First-principles data

Formula, Space group, Case, Functional, Result
orthorhombic Ga2AlP3, No. 44, -, DFT-PBE, computed band gap 1.72 eV
tetragonal ordered InP0.8As0.2, No. 82, at p = 2 GPa, GFN1-xTB (tight binding), average volume per atom 26.1 Å3/atom